Calculated properties

When an O atom (neighbours Ga at 1.85 Å (which has 5 O), Ga at 1.89 Å (4 O), Ga at 1.90 Å (5 O); 2.39 Å from the defect) at an O vacancy (charge +2; the missing O was bonded to 4 Ga; nearest metals Ga at 2.0 Å, Ga at 2.1 Å, Ga at 2.5 Å, Ga at 2.7 Å and Ga at 3.1 Å) in non-crystalline Ga$_2$O$_3$ is calculated with LAK ΔSCF on r2SCAN geometries (remark: not checked against measurements; a learned potential made the glass; without the cell's charged background, about 0.2 eV higher per unit of positive charge), the O 1s BE shift vs. mean O BE of the defect-free film is 0.39 eV.
We ran LAK on r2SCAN geometries on Mg-doped GaSb (F-43m, 6.25% of Ga sites substituted, 1.1×10²¹ cm⁻³) (periodic impurity array (q = 0), undoped r2SCAN+rVV10 latt. params., w/o SOC) (remark: the same calculation in HSE06 missed its lab check) and found that its band-filling shift of the absorption edge for as many holes in the rigid bands of the dopant-free host is 0.706 eV, its optical hole mass with E$_F$ shifted rigidly in the undoped host bands to give the same hole count is 0.354 mₑ and its rigid-band unscreened plasma energy of the pristine host at equal hole density is 2.07 eV.